First-principles data

A 2D sheet of 12R-PbI2 (3L) was studied in PBE+D3(BJ), where its cleavage energy E_cl equals 0.21 J/m^2.

A (110)-oriented surface of D03 TaW3 (d_slab = 9.0 Å) was studied in LDA, where its mean nearest-neighbour (NN) spacing equals 2.670 angstrom, its slab thickness d between the centres of the outermost atoms equals 6.715 angstrom and its separation of the closest pair of atoms equals 2.643 angstrom.

A sheet of Cr2IBr5 was studied in GGA-PBEsol (remark: doubtful), where its VBM depth below vacuum equals 6.05 eV.

A (110)-oriented surface of MnAuZn2 in #123 (d_slab = 3.9 Å) was studied in GGA-PBEsol, where its γ_surf equals 1.35 J/m^2.